1. Al$_2$AsBi(11$\bar{2}$0) surface [R3m], 6.4 Å thin film: GGA-PBEsol workfunction 4.6 eV
2. rutile vanadium(IV) oxide(001) surface, 5.7 Å thin film: GGA-PBE workfunction 4.9 eV; vs experiment: VO2 (P21/c): work function 4.81 eV
3. ZrNiGe$_2$(100) surface [Pmn2$_1$], 5.9 Å thin film: GGA-PBE workfunction 4.2 eV
4. W2CSi [P-6m2], (11-20) surface, 10.4 Å film: GGA-PBE workfunction 4.5 eV